SCAN run on Re-Ga compound ReGa2 in P63/mmc (remark: doubtful: it includes the strain energy of another functional's geometry) finished: E_form = 0.34 eV/atom
r²SCAN run on Ta2VC3 in Immm finished: E_form = -0.66 eV/atom
PBEsol+D3 run on strontium gallium nitride (Sr6GaN5) in P63/mcm (remark: doubtful: it includes the strain energy of another functional's geometry) finished: E_form = -1.02 eV/atom
r²SCAN+D3(BJ) run on ordered Zr0.5Ti0.5S1.5Se0.5 in P3m1 finished: E_form = -1.64 eV/atom
MACE-MPA-0 (machine-learned potential) run on strontium silver tin oxide (SrAg4SnO4) in C2 finished: E_form = -0.99 eV/atom
PBE+D3(BJ) run on In2S2Se in P-3m1 finished: E_form = -0.35 eV/atom
r²SCAN run on sodium silver oxide (NaAgO) in I4/mmm (remark: doubtful: it includes the strain energy of another functional's geometry) finished: E_form = -0.94 eV/atom
PET-MAD-S 1.6 (machine-learned potential) run on strontium gold carbide (Sr2AuC) in Cmcm (remark: doubtful: it relaxed to a cell whose proportions differ from the given one's by over 8%) finished: E_form = 0.14 eV/atom
PBEsol run on titanium tantalum carbide (Ti3Ta5C4) in P3m1 (remark: doubtful: it includes the strain energy of another functional's geometry) finished: E_form = -0.56 eV/atom
PBE run on ordered Ca0.5Sr0.5HfO3 in Amm2 (remark: doubtful: it includes the strain energy of another functional's geometry) finished: E_form = -3.37 eV/atom
PBE run on indium silver oxide (InAg3O2) in Pmma finished: E_form = -0.20 eV/atom
r²SCAN run on GeHf2O6 in Immm finished: E_form = -2.87 eV/atom
PBEsol run on Sc2YN3 in P-3m1 finished: E_form = -1.98 eV/atom
PBE run on PdSiTi4 in P-6m2 finished: E_form = -0.48 eV/atom
PBEsol run on niobium titanium oxide (NbTi3O8) in P63mc finished: E_form = -2.94 eV/atom
MACE-MPA-0 (machine-learned potential) run on cadmium tin sulfide (CdSnS2) in P4mm (remark: doubtful: it includes the strain energy of another functional's geometry) finished: E_form = -0.27 eV/atom
PBE run on Sc-Fe-Al compound ScFe6Al6 in Immm finished: E_form = -0.40 eV/atom
PBE+U run on NaCoMo2O8 in P-1 finished: E_form = -1.92 eV/atom
PET-OMat-S (machine-learned potential) run on cupric chloride in P4/mmm (remark: doubtful: it includes the strain energy of another functional's geometry) finished: E_form = -0.48 eV/atom; vs experimental value: CuCl2 (C2/m): formation enthalpy -220.1 kJ/mol (298 K)
SCAN run on silver telluride (AgTe3) in Im-3m (remark: doubtful: it includes the strain energy of another functional's geometry) finished: E_form = -0.04 eV/atom
LAK run on scandium indium oxide (ScInO3) in R3c (remark: doubtful: it includes the strain energy of another functional's geometry) finished: E_form = -2.92 eV/atom
PBEsol run on yttrium hexaboride in Pm-3m finished: E_form = -0.40 eV/atom
PET-MAD-S 1.6 (machine-learned potential) run on MoReSe4 in P-6m2 (remark: doubtful: it includes the strain energy of another functional's geometry) finished: E_form = -0.42 eV/atom
r²SCAN run on ordered Hf0.25Zr0.75O2 in P-42m (remark: doubtful: it includes the strain energy of another functional's geometry) finished: E_form = -3.80 eV/atom
PET-OMat-S (machine-learned potential) run on Ta5N6 in P63/mcm finished: E_form = -1.19 eV/atom
rev-vdW-DF2 run on WNbS4 in P-6m2 (remark: doubtful: it includes the strain energy of another functional's geometry) finished: E_form = -1.05 eV/atom
PBEsol run on ordered Cd0.5Zn0.5GeO3 in R3 finished: E_form = -1.60 eV/atom
PBEsol run on In4AsSb3 in P-43m finished: E_form = -0.09 eV/atom
MACE-MPA-0 (machine-learned potential) run on Fe-Pt-Ni compound Fe3PtNi in P4mm finished: E_form = -0.07 eV/atom
PBE+U run on As2O8V3 in P-1 finished: E_form = -1.93 eV/atom
PBE run on magnesium cadmium mercury oxide (Mg2CdHg3O6) in P3m1 finished: E_form = -1.07 eV/atom
PBEsol run on ordered Hf0.5Ti0.5WSi2 in Pm finished: E_form = -0.42 eV/atom